Computed values

We ran r2SCAN on BaSr3Zn8 (P3m1) and found that its imaginary part of the interband dielectric function at 0.5 eV is 63, its imaginary part of the interband dielectric function at 0.75 eV is 46, its imaginary part of the interband dielectric function at 1 eV is 42, its imaginary part of the interband dielectric function at 1.25 eV is 36, its imaginary part of the interband dielectric function at 1.5 eV is 24 and its imaginary part of the interband dielectric function at 2 eV is 21.
When Y3Pd3Ga8 (Immm) is calculated with r2SCAN, the imaginary part of the interband dielectric function at 3 eV is 19 and the imaginary part of the interband dielectric function at 5 eV is 7.9.